We ran r2SCAN+rVV10 on the band of the bend of SiH bonded to three Si (the higher in wavenumber of 2 such; one mode per cell) at the reacting site after the step Si2H5* → SiH* + SiH4(g) (at two bonded surface atoms (Si-Si2H5 and Si-H)) on H/Si(110) (H-capped everywhere but the reacting site) (cell area 1.3 nm²) (remark: the product may have lower forms) and found that its ν̃_harm is 650 1/cm and its harmonic frequency of the deuterated isotopologue (D replacing H) is 476 1/cm.

We ran r2SCAN+rVV10 on the band of the Si-O stretch of OH bonded to Si (mixed with the motion of the slab's own bonds; one mode per cell) at the reacting site after the step O-H* + GaMe3 → O-GaMe2* + CH4 on α-cristobalite SiO₂(101) with a single-silanol density of 4.9 nm⁻² (cell area 1.6 nm²) (remark: such values missed their lab check in r2SCAN+rVV10; the product may have lower forms) and found that its ν̃_harm is 921 1/cm and its harmonic frequency of the deuterated isotopologue (D replacing H) is 925 1/cm.